1. InGaZnO4 in the amorphous state, O atom (bonded to 1 Ga and 3 Zn; 2.88 Å from the defect) at an O vacancy with one H 2.3 Å away (charge +1; as H on metal; the missing O was bonded to 1 In, 1 Ga and 2 Zn; the metals nearest to the vacant site are Ga at 2.0 Å, Zn at 2.2 Å, Zn at 2.4 Å, In at 3.0 Å and Ga at 3.1 Å): r2SCAN meta-GGA (remark: such values missed their lab check; a learned potential made the glass) ¹⁷O quadrupole coupling constant (C_Q) 1.48 MHz, EFG tensor asymmetry 0.68